{"compound": "Sr2Au2In", "space_group": "P4/mbm", "method": "r²SCAN", "remark": "elastically unstable", "calculated density [g/cm³]": 8.16}
{"compound": "tetragonal La4Zn2O", "space_group": "I4/mmm", "method": "r²SCAN", "single-crystal elastic constant C11 [GPa]": 104, "single-crystal elastic constant C12 [GPa]": 26.7, "single-crystal elastic constant C13 [GPa]": 41.7, "single-crystal elastic constant C33 [GPa]": 92.0, "single-crystal elastic constant C44 [GPa]": 13.9, "single-crystal elastic constant C66 [GPa]": 29.7}